PET-OMAD-S (machine-learned potential) run on La3ScGe4Si4 in C222 (remark: doubtful: the cell and its end members may not have kept one structure) finished: E_mix (ref. LaGeSi and ScGeSi, both I-4m2) = 16.79 meV per atom